Ti4MoBi in C2/m, monoclinic was studied in r²SCAN+SOC (remark: doubtful: it includes the strain energy of another functional's geometry), where its formation energy per atom equals -0.12 eV per atom.